LDA run on CoNi3Ge2Si2 [#6], (001) biaxial strain, ε = -1.5% finished: computed band gap = 0.00 eV
GGA-PBEsol run on GeSe2 [#122], under uniaxial strain of +4.5% in the [001] direction finished: computed smallest direct gap = 1.254 eV; vs measured: unstrained GeSe2 (P21/c): band gap = 2.5 eV (crystalline)
GGA-PBE run on Ca2FePd2Sb4 [#139] finished: lattice constant a = 4.465 Å, lattice constant c = 42.07 Å
LDA run on TiGaP [#189] finished: density of states within about 0.2 eV of the Fermi level = 0.719 states/eV per atom